DFT results

With DFT-r2SCAN, we obtain for YAgMo2O8 (C2/m) a convex hull distance ΔE_hull of 0.0 meV atom⁻¹, a cohesive energy (E_coh) of 5.74 eV per atom and a calculated density of 5.66 g/cm3. Calculations on Y3PdSi3 (Imm2) with DFT-r2SCAN yield a spontaneous magnetization of 0.041 T and a spin polarization at the Fermi level of 7 %. With DFT-r2SCAN, we obtain for Na15Pb4 (I-43d) a mean Bader atomic volume of sodium of 13.7 Å³ and a mean Bader atomic volume of lead of 92.4 Å³. Calculations on C11H13FN2O5 (P-1) with r2SCAN+rVV10 yield a convex hull distance ΔE_hull of 272 meV atom⁻¹, a cohesive energy (E_coh) of 4.78 eV per atom and a calculated density of 1.65 g/cm3. Calculations on YSc2Cu4Ge4 (Immm) with DFT-r2SCAN yield a zz component of the Y electric-field-gradient tensor in its principal axis system of 2.44 ×10²¹ V/m², an EFG asymmetry parameter η at the Y site of 0.22, a zz component of the Sc electric-field-gradient tensor in its principal axis system of 1.54 ×10²¹ V/m², an EFG asymmetry parameter η at the Sc site of 0.25, a Sc NQCC (absolute value) of 8.20 MHz and a highest Sc NQR frequency of 1.75 MHz. Calculations on Sc3ZrCo2 (Pmc21) with DFT-r2SCAN yield a reflectance dip wavelength of 570 nm and a reflectivity at the dip of 50 %. With r2SCAN+rVV10, we obtain for C22H28Ag2N4O10S2 (P-1) a rigidity modulus of 7.6 GPa, a Young's modulus (Y) of 20.6 GPa, a Poisson ratio (ν) of 0.35, a calculated density of 2.00 g/cm3, a bulk modulus −V(∂P/∂V) of 15.2 GPa and an A^U of 34. Calculations on KGaI4 (P21/c) with r2SCAN+rVV10 yield a zz component of the K electric-field-gradient tensor in its principal axis system of -0.34 ×10²¹ V/m², an EFG asymmetry parameter η at the K site of 0.35, a K NQCC (absolute value) of 0.501 MHz, a highest K NQR frequency of 0.256 MHz, a zz component of the Ga electric-field-gradient tensor in its principal axis system of -0.78 ×10²¹ V/m² and an EFG asymmetry parameter η at the Ga site of 0.53.